{"compound": "alpha-quartz SiO2", "space_group": "P3221", "system": "C on Si's site next to interstitial Na, charge 0, spin 1/2, about C1 symmetry, nucleus: Na with 6 O at 2.10 to 2.77 Å, part of the defect, 2.91 Å from the atom with the most spin", "method": "HSE06", "quadrupole coupling eQVzz/h of ²³Na [MHz]": -6.61, "field-gradient asymmetry η": 0.51, "net spin on the atom (in its Voronoi cell) [electrons]": 0.005, "net s spin on the atom (in its PAW sphere) [electrons]": 0.001}
{"compound": "MgO", "space_group": "Fm-3m", "system": "N on O's site next to Na on Mg's site, charge -1, spin 1/2, about C4v symmetry, nucleus: Na with 5 O at 2.19 to 2.22 Å and 1 N at 2.21 Å, part of the defect, 2.21 Å from the atom with the most spin", "method": "DD-PBE0 on HSE06 geometries", "quadrupole coupling eQVzz/h of ²³Na [MHz]": 1.77, "net spin on the atom (in its Voronoi cell) [electrons]": 0.035}